Calculations on Cd substituting for Zn in Hg3ZnS4 [P-43m] (1 in 4) with DFT-HSE06 yield a calculated largest energy gap near the Fermi level of 0.972 eV and a calculated gap between the highest occupied and lowest unoccupied levels of 0.972 eV.

With r²SCAN+SOC, we obtain for Ga incorporated on the Au sublattice (site 2 of 3) in orthorhombic Au4 In1 Sn3 Sr2 [C222] (1 out of 12) a mean density of states in a window of roughly ±0.4 eV centred on E_F of 0.355 states/eV per atom.

With SCAN+rVV10, we obtain for a neutral O-site vacancy (5-fold site) in monoclinic O6 Sb1 Sc1 Sr2 [C2/m] (supercell size: 30 atoms, reference: pure elements) (remark: doubtful: it includes the strain energy of another functional's geometry) a ΔE_f of 4.81 eV.

Calculations on As incorporated on the Se sublattice (site 2 of 3) in a sheet of Pt1 S1 Se1 (1 out of 9) with r²SCAN+D3(BJ) (remark: doubtful) yield a workfunction of 5.65 eV.

With DFT-PBEsol, we obtain for tetragonal N4 Nb1 Zr4 [I4/m] (remark: without LO-TO splitting) a highest Γ-point phonon frequency of 583 1/cm.

Calculations on a slab model of the (100) surface of Al2 In1 Zn2 (film thickness ~10 Å, plane indexed on the ordered lattice, Sn replacing the outermost In atoms) with DFT-HSE06 yield a calculated band gap E_g of 0.00 eV.

With DFT-HSE06, we obtain for a neutral Ta-on-Pt antisite (site 2 of 3) in TaRh6Pt5 [Cmmm] (36-atom cell) a mean density of states in a window of roughly ±0.4 eV centred on E_F of 0.678 states/eV per atom.

With HISS, we obtain for rhombohedral Ge5 Si8 Sn1 [R3m] a mean density of states in a window of roughly ±0.4 eV centred on E_F of 0.033 states/eV per atom.

Calculations on tetragonal Sb1 Ti3 [I4/mcm] with HSE03 yield a mean density of states in a window of roughly ±0.4 eV centred on E_F of 0.804 states/eV per atom.

Calculations on the (110) surface of ScNi2Al [Fm-3m] (6.3 Å film) with DFT-r2SCAN yield an average nearest-neighbor distance ⟨d_NN⟩ of 2.503 angstrom, a film thickness t from the outermost nuclear positions of 4.522 angstrom and a minimum nearest-neighbour distance of 2.408 angstrom.

With OFR2, we obtain for a (101̄1)-oriented surface of rhombohedral Mo1 Ta2 W2 [R3̄m] (slab thickness = 11.3 Å) (remark: doubtful: it includes the strain energy of another functional's geometry) an E_surf of 3.66 J/m².

Calculations on Fe5Co7 [P3m1] with DFT-HSE06 yield a mean density of states in a window of roughly ±0.4 eV centred on E_F of 0.437 states/eV per atom, a spin polarization near E_F of -48.19 % and a maximum atom-resolved spin moment of 3.219 μB.

Calculations on orthorhombic Al2 As1 Ga2 P1 Sb2 [Pmm2] with DFT-r2SCAN yield a B_0 of 66 GPa.

Calculations on a (110)-oriented surface of monoclinic Br1 Cs1 Hg1 I2 [P2₁/m] (slab thickness = 10.2 Å) with DFT-r2SCAN yield a conduction band minimum below the vacuum level of 3.85 eV.

With MACE-MPA-0 (machine-learned potential), we obtain for In substituting for Pd (site 2 of 3) in RhPd3Te6 [R3] (1 in 12) a ΔE_sub of 0.68 eV.

With DFT-HSE06, we obtain for tetragonal Al4 Ni1 Pt3 [P4/mmm] a mean density of states in a window of roughly ±0.4 eV centred on E_F of 0.292 states/eV per atom.

Calculations on Cu incorporated on the Zn sublattice in tetragonal P2 Sr1 Zn2 [I4/mmm] (1 out of 10) with DFT-PBEsol yield a ΔE_sub of 0.27 eV.

Calculations on orthorhombic Al2 As6 In5 P1 [Imm2] with B3LYP yield a calculated largest energy gap near the Fermi level of 1.213 eV and a calculated gap between the highest occupied and lowest unoccupied levels of 1.213 eV.

Calculations on tetragonal Ag1 La2 Sr1 [P4mm] with PET-OMAD-S (machine-learned potential) (remark: doubtful: it relaxed to a cell whose proportions differ from the given one's by over 8%; without LO-TO splitting) yield a highest Γ-point phonon frequency of 103 1/cm.

With rev-vdW-DF2, we obtain for La2IrPd [Fm-3m] (remark: doubtful: it includes the strain energy of another functional's geometry) a formation energy of -0.65 eV atom⁻¹.

Calculations on Nb substituting for Si (site 1 of 2) in SiO2 [C2/c] (1 in 18) with DFT-r2SCAN yield a net magnetic moment of the simulation cell (spin only) of 1 μB and a maximum atom-resolved spin moment of 0.470 μB.

With DFT-PBEsol, we obtain for orthorhombic Ag4 Sc1 Y1 [Cmmm] a Debye temperature from elastic constants of 264.6 K.

With DFT-HSE06, we obtain for a (110)-oriented surface of tetragonal Cu2 Pd1 Ti2 [P4/nmm] (slab thickness = 9.0 Å) (remark: doubtful: it includes the strain energy of another functional's geometry) an E_surf of 1.84 J/m².

With DFT-PBEsol, we obtain for a neutral Zr-site vacancy (site 3 of 4) in tetragonal In2 Sc1 Zr9 [P4/mmm] (supercell size: 24 atoms, reference: pure elements) a ΔE_f of 1.91 eV.